Computed values

DFT-PBEsol predicts that rhombohedral Bi7Sb in R3m has a volume per atom of 34.1 Å³ per atom.
rVV10 predicts that monoclinic Mo2S10W3 in Cm has a lowest zone-center optical phonon frequency (negative if imaginary) of 57.06 1/cm.
PBEsol+DMFT predicts that In substituting for Au (site 2 of 5) in TiAu9 in C2/m (1 in 27) has a largest long-lived d-shell local moment in the paramagnetic state of 0.276 μ_B and a largest equal-time local magnetic moment of any d shell of 1.677 μ_B.
When O2Pb (β, P42/mnm) is measured, the optical gap is 1.7 eV. HISS gives α-O2Pb in Pbcn a calculated largest gap near EF of 0.805 eV and a calculated energy gap between occupied and unoccupied states of 0.805 eV.
MS0 gives tetragonal AlMnV4 in P4/mmm a DOS near EF (about ±0.4 eV) of 1.112 states/eV per atom.
PET-MAD-S 1.6+D3(BJ) (machine-learned potential) gives monoclinic Ga2SeTe in P2/m a VRH shear modulus G of 17.55 GPa, an E_VRH of 43.75 GPa, an ω_max(Γ) of the simulation cell of 302.2 1/cm and an isotropic Poisson ratio (VRH) of 0.246.
DFT-r2SCAN predicts that phosphorus replacing sulfur (next to 3 Cd and 3 Pb) in rhombohedral CdPb3S2Se2 in R3m (on 1 of 8 sublattice sites) has a cell length a of 4.194 Å, a unit-cell edge length c of 41.30 Å, a mean dopant–neighbour distance over the 6 closest atoms of 2.840 Å and a per-atom volume change ΔV/V0 of -0.411 %.
HSE06+D3(BJ) predicts that a neutral tantalum antisite on the zirconium site in trigonal SeTaTe3Zr in P3m1 (24-atom simulation cell) has a DOS near EF (about ±0.4 eV) of 0.403 states/eV per atom.
HSE06+D3(BJ) predicts that a sheet of monoclinic Se8SnTi2Zr in P2/m (2 ML) has a calculated minimum direct energy gap of 0.814 eV.
GAM predicts that a neutral gallium antisite on the nickel site in tetragonal GaNiZr4 in I422 (24-atom simulation cell) has a DOS near EF (about ±0.4 eV) of 1.176 states/eV per atom.
DFT-HSE06 predicts that gallium replacing aluminum in cubic Al4HfTi in F-43m (on 1 of 32 sublattice sites) (remark: doubtful: it includes the strain energy of another functional's geometry) has a substitutional energy of -0.02 eV.
DFT-r2SCAN gives a neutral antimony-site vacancy in hexagonal In3Sb3Sc10 in P-62m (32-atom simulation cell) an average outward movement of the atoms coordinating the defect site of -0.013 Å and a maximum host-atom displacement of 0.103 Å.
DFT-r2SCAN gives orthorhombic Al6CuNi3 in Amm2 a volume per atom of 12.7 Å³ per atom.
PBEsol+DMFT gives nickel replacing silicon (site 4 of 6) in tetragonal Co3Ge2Ru5Si6 in P4mm (8.33% Ni doping) a largest long-lived d-shell local moment in the paramagnetic state of 0.268 μ_B and a largest equal-time local magnetic moment of any d shell of 1.432 μ_B.
r2SCAN+D3(BJ) predicts that the (010) face of orthorhombic BaO3 in Aea2 (film thickness 10.7 Å) has an ionization potential of 4.71 eV.
MACE-MPA-0 (machine-learned potential) predicts that the (11-20) surface of CoPdSi4 in R-3m (5.8 Å film) (remark: doubtful: the cell's symmetry or starting geometry may have kept it from a lower structure) has a specific surface energy of 1.30 J m-2.